Within r2SCAN+rVV10, the (001) surface of NbNiAs (Pnma) (3.6 Å film) is found to have a density of electronic states g(E) within roughly 0.2 eV on either side of the Fermi level of 1.014 states/eV per atom.
a MnTiW₂(110) slab (F4̄3m) (6.5 Å thick film) was studied in DFT (r2SCAN) (remark: doubtful), where its density of electronic states g(E) within roughly 0.2 eV on either side of the Fermi level equals 1.033 states/eV per atom, its spin polarization around the Fermi energy equals -12.25 % and its maximum site-projected spin moment equals 3.561 Bohr magnetons.
Within DFT (r2SCAN), an AlGa₂Ir₃(110) slab (P4/mmm) (8.5 Å thick film) (remark: doubtful) is found to have a density of electronic states g(E) within roughly 0.2 eV on either side of the Fermi level of 0.426 states/eV per atom.
a Pd₁₂W(001) slab (Im3̄) (7.3 Å thick film) was studied in BLYP, where its density of electronic states g(E) within roughly 0.2 eV on either side of the Fermi level equals 1.064 states/eV per atom.
The (110) surface of MoP (I41md) (4.5 Å film) was studied in DFT (PBEsol), where its density of electronic states g(E) within roughly 0.2 eV on either side of the Fermi level equals 0.940 states/eV per atom.
Within DFT (PBEsol), the (100) surface of YNbSi (P4/nmm) (7.9 Å film) is found to have a density of electronic states g(E) within roughly 0.2 eV on either side of the Fermi level of 0.989 states/eV per atom.
a BaCu₂Si(101̄0) slab (P6₃/mmc) (10.7 Å thick film) was studied in DFT (PBEsol), where its density of electronic states g(E) within roughly 0.2 eV on either side of the Fermi level equals 0.418 states/eV per atom.
The (100) surface of NaFe2Sb2 (I4/mmm) (5.2 Å film) was studied in DFT (PBEsol), where its density of electronic states g(E) within roughly 0.2 eV on either side of the Fermi level equals 0.549 states/eV per atom, its spin polarization around the Fermi energy equals -4.60 % and its maximum site-projected spin moment equals 2.452 Bohr magnetons.
Within rVV10, Li₂SiZn (P6₃/mmc) is found to have a density of electronic states g(E) within roughly 0.2 eV on either side of the Fermi level of 0.087 states/eV per atom.
Within DFT (PBEsol), Cu₈Se (I4/mmm) is found to have a density of electronic states g(E) within roughly 0.2 eV on either side of the Fermi level of 0.320 states/eV per atom, a GH of 43.55 GPa, a modulus of elasticity (Hill average) of 118.9 GPa, an elastic tensor component C11 of 201.3 GPa, an elastic tensor component C12 of 104.9 GPa and an elastic tensor component C13 of 130.9 GPa.
a r-Al₂Ti(001) slab (18.1 Å thick film) was studied in DFT (LDA), where its density of electronic states g(E) within roughly 0.2 eV on either side of the Fermi level equals 0.446 states/eV per atom.
Within r2SCAN+SOC, a Mo₃Nb₂Ta(101) slab (P4/mmm) (6.1 Å thick film) is found to have a density of electronic states g(E) within roughly 0.2 eV on either side of the Fermi level of 0.877 states/eV per atom.
a CaLa₂Te₃(101̄0) slab (P3̄m1) (15.5 Å thick film) was studied in v2-sregTM, where its density of electronic states g(E) within roughly 0.2 eV on either side of the Fermi level equals 0.645 states/eV per atom.
Within SOGGA, the (10-10) surface of LaScNi2Ga2 (P-3m1) (14.7 Å film) (remark: doubtful: the cells may differ in a second way, such as a distortion that only some of them made, so their differences needn't come from the stated change) is found to have a density of electronic states g(E) within roughly 0.2 eV on either side of the Fermi level of 0.752 states/eV per atom.
Within rev-vdW-DF2, an Al₄NbRu₅(110) slab (P4/mmm) (8.6 Å thick film) is found to have a density of electronic states g(E) within roughly 0.2 eV on either side of the Fermi level of 0.812 states/eV per atom.
a HfPd₃(0001) slab (R3̄m) (18.3 Å thick film) was studied in hybrid DFT (HSE06), where its density of electronic states g(E) within roughly 0.2 eV on either side of the Fermi level equals 0.110 states/eV per atom.
The (110) surface of FeZn (P4/mmm) (10.7 Å film) was studied in DFT (r2SCAN), where its density of electronic states g(E) within roughly 0.2 eV on either side of the Fermi level equals 0.564 states/eV per atom and its maximum site-projected spin moment equals 2.778 Bohr magnetons.
Within hybrid DFT (HSE06), an Au₂Ga₄Sc₃(001) slab (C2/m) (14.6 Å thick film) is found to have a density of electronic states g(E) within roughly 0.2 eV on either side of the Fermi level of 0.317 states/eV per atom.
a Nb₄Pt₃Rh(110) slab (P4/mmm) (9.9 Å thick film) was studied in SOGGA, where its density of electronic states g(E) within roughly 0.2 eV on either side of the Fermi level equals 0.929 states/eV per atom.
Within hybrid DFT (HSE06), the (100) surface of BaPt2Zn4 (P42/mnm) (7.9 Å film) is found to have a density of electronic states g(E) within roughly 0.2 eV on either side of the Fermi level of 0.307 states/eV per atom.
a B19 IrW(110) slab (8.2 Å thick film) was studied in DFT (r2SCAN), where its density of electronic states g(E) within roughly 0.2 eV on either side of the Fermi level equals 0.786 states/eV per atom.
AmP (Fm-3m) was studied in HLE17, where its density of electronic states g(E) within roughly 0.2 eV on either side of the Fermi level equals 0.842 states/eV per atom, its Fermi velocity averaged over the Fermi surface equals 3.970 10⁵ m/s, its spin polarization around the Fermi energy equals 87.72 % and its maximum site-projected spin moment equals 6.385 Bohr magnetons.
an AgBiSn(110) slab (I4mm) (11.9 Å thick film) was studied in DFT (LDA), where its density of electronic states g(E) within roughly 0.2 eV on either side of the Fermi level equals 0.392 states/eV per atom.
Within r2SCAN+rVV10, an AuNi₂Sn₄(112̄0) slab (R3̄m) (8.4 Å thick film) is found to have a density of electronic states g(E) within roughly 0.2 eV on either side of the Fermi level of 0.582 states/eV per atom.
Within rev-vdW-DF2, an As₅Cu₆Sr₂(101) slab (I4/mmm) (8.2 Å thick film) (remark: doubtful: the cells may differ in a second way, such as a distortion that only some of them made, so their differences needn't come from the stated change) is found to have a density of electronic states g(E) within roughly 0.2 eV on either side of the Fermi level of 0.395 states/eV per atom.
Within MS-PBEl, an ultrathin sheet of MoReSe₄ (Pmmn) (layer count 4) is found to have a density of electronic states g(E) within roughly 0.2 eV on either side of the Fermi level of 0.460 states/eV per atom.
B20 AlPt was studied in optB86b-vdW, where its density of electronic states g(E) within roughly 0.2 eV on either side of the Fermi level equals 0.218 states/eV per atom.
Within DFT (PBEsol), an AgCo₂Ni(110) slab (P4mm) (3.7 Å thick film) is found to have a density of electronic states g(E) within roughly 0.2 eV on either side of the Fermi level of 1.165 states/eV per atom, a spin polarization around the Fermi energy of -67.33 % and a maximum site-projected spin moment of 1.831 Bohr magnetons.
Within DFT (PBEsol), CSi₄ (R3̄m) is found to have a density of electronic states g(E) within roughly 0.2 eV on either side of the Fermi level of 0.180 states/eV per atom.
Within HSEsol, a film with its surfaces parallel to the (112̄0) planes of Ag₃Pt (roughly 8 Å in thickness, a {110} face of the cubic parent, outermost silver substituted with gold) (remark: doubtful) is found to have a density of electronic states g(E) within roughly 0.2 eV on either side of the Fermi level of 0.269 states/eV per atom.
Within DFT (r2SCAN), a CuIn₂Pd₈(100) slab (C2/m) (13.3 Å thick film) is found to have a density of electronic states g(E) within roughly 0.2 eV on either side of the Fermi level of 0.536 states/eV per atom.
Within DFT (PBEsol), an InScZr(101̄0) slab (P6₃/mmc) (8.6 Å thick film) (remark: doubtful: the cells may differ in a second way, such as a distortion that only some of them made, so their differences needn't come from the stated change) is found to have a density of electronic states g(E) within roughly 0.2 eV on either side of the Fermi level of 1.171 states/eV per atom.